DFT results

[ωB97M-V//ωB97X-D3(BJ)] gaseous Me2SO2, name: dimethyl sulfone (remark: the ion is at best metastable): O 2p share of the extra electron's orbital in the fragmented anion = 52 %, S 3p share of the extra electron's orbital in the fragmented anion = 20 %, C 2p share of the extra electron's orbital in the fragmented anion = 8 %, S 3s share of the extra electron's orbital in the fragmented anion = 8 %, share of the extra electron's orbital in the fragmented anion that lies outside the free atoms' occupied shells = 7 %, root-mean-square radius of the extra electron's orbital in the fragmented anion = 1.7 Å